{"formula": "NaBC6H3F5", "sg": "P21", "xc": "r²SCAN+rVV10", "hole mass (at 2° from the normal to the bc plane) [m_e]": 1.9, "hole mass (along b) [m_e]": 12, "hole mass (at 2° from c) [m_e]": 15}
{"formula": "scandium oxyfluoride (ScOF)", "sg": "Pnma", "xc": "r²SCAN", "hole mass (along a) [m_e]": 2.7, "hole mass (along b) [m_e]": 4.5, "hole mass (along c) [m_e]": 5.8}